[HSE06 hybrid DFT] Zr3Se4Te2, neutral Se vacancy (site 2 of 2) in a sheet, 27-atom cell, from the pure elements (remark: doubtful: it includes the strain energy of another functional's geometry): defect formation energy = 3.2 eV
[DFT (PBEsol)] CaIn2 (P63/mmc), Ag substituting for In, 8.33% Ag: DOS within ~0.4 eV of E_F = 0.323 states/eV per atom